First-principles data

| compound | symmetry | case | theory | result |
|---|---|---|---|---|
| BaFe2O5Y(101) | #51 | - | r2SCAN | surface energy 0.90 J m⁻² |
| FeSb2Ti5(100) | #140 | - | RPBE | DFT-RPBE adsorption energy E_ads of H -0.86 eV |
| CaCrInSe4 | #74 | - | HSE06 | calculated direct gap E_g^dir 1.79 eV; calculated E_gap with SO coupling 1.78 eV |
| In7Se20V | #1 | - | r²SCAN+rVV10 | cell volume per atom 28.0 Å3/atom |
| Se4SiZn2(112) | #82 | - | r²SCAN+rVV10 | surface energy 0.68 J m⁻² |
| O5Ti2V | #15 | - | r2SCAN | ρ_calc 4.46 g/cm^3; signed distance to the hull of all other phases (positive above) 5 meV per atom; cohesive energy (E_coh) 6.64 eV/atom |
| Cd2Hg2Te5Zn | #119 | - | r²SCAN+rVV10 | cell volume per atom 33.3 Å3/atom |
| CuGeO3 (copper metagermanate) | #14 | (10-2)-oriented surface | r²SCAN+U+rVV10 | surface energy 0.92 J m⁻² |
| Zn15NiW8O32 | P1 | - | r²SCAN+U | shear modulus of elasticity 45 GPa; E-modulus 115 GPa |
| CoCu | R-3m | (0001) surface | r2SCAN | surface energy 2.00 J m⁻² |
| LuO9Ta3 | #11 | - | HSE06 | cell volume per atom 11.5 Å3/atom |
| BeFe5(010) | #65 | - | r2SCAN | r2SCAN E_ads(N2, molecular) -0.98 eV |